Calculated properties

Calculations on rhombohedral Zn$_{9}$Zr$_{2}$La in R$\bar{3}$m, rhombohedral with r2SCAN yield a resistivity times mean free path along worst axis of 17.5 ×10⁻¹⁶ Ω m² and a spin polarisation of current of -17 %.
With r2SCAN, we obtain for Mn2CuZn9 in P-1 a resistivity times mean free path along worst axis of 20.4 ×10⁻¹⁶ Ω m².
With r2SCAN, we obtain for orthorhombic MnV$_{5}$ in Cmmm, orthorhombic a resistivity times mean free path along worst axis of 19.1 ×10⁻¹⁶ Ω m².
Calculations on hexagonal InTi$_{4}$C$_{2}$Te in P$\bar{6}$m2, hexagonal with r2SCAN yield a resistivity times mean free path along worst axis of 78.3 ×10⁻¹⁶ Ω m².
With r2SCAN, we obtain for orthorhombic RuNi$_{3}$Si$_{2}$ in Pmc2$_{1}$, orthorhombic a resistivity times mean free path along worst axis of 37.6 ×10⁻¹⁶ Ω m².
Calculations on tetragonal Sn$_{3}$Pd$_{4}$YBa$_{2}$ in P$\bar{4}$m2, tetragonal with r2SCAN yield a resistivity times mean free path along worst axis of 82.5 ×10⁻¹⁶ Ω m².
With r2SCAN+rVV10, we obtain for monoclinic RhBa$_{6}$F in C2/m, monoclinic a resistivity times mean free path along worst axis of 47.1 ×10⁻¹⁶ Ω m² and a spin polarisation of current of 10 %.
Calculations on SrPt2AlGe in P4/nmm with r2SCAN yield a resistivity times mean free path along worst axis of 23.3 ×10⁻¹⁶ Ω m².